Simulation summary

| crystal | case | method | smallest bond length d(In–C) [Å] | longest In–C bond [Å] | In(adsorbate)-O(surface) bond distance [Å] | height z (z = 0 at the top heavy atom of the adsorbate-free surface) [Å] |
|---|---|---|---|---|---|---|
| pristine anatase TiO₂(101) | In atom (bonded to 3 C, and to O of the surface) of intact adsorbed InMe3, at a coverage of 0.86/nm² | r²SCAN+rVV10 | 2.16 | 2.19 | 2.35 | 2.2 |